First-principles data

At the DFT (r2SCAN) level, one B atom captured by the V monovacancy in vanadium carbide (VC) [Fm-3m] (B with 4 C in its coordination shell, host C pushed out of the lattice sites) (remark: not checked against measurements; run without spin, though r2SCAN would give the crystal moments; the lone vacancy reconstructs, with host C displaced off the lattice sites) shows a binding energy Eb between the vacancy and the B interstitial (zero-point vibrations omitted, positive if binding is favourable) of 2.61 eV and an Eb of interstitial B to the vacancy (with ZPE, Eb > 0 for attraction) of 2.62 eV.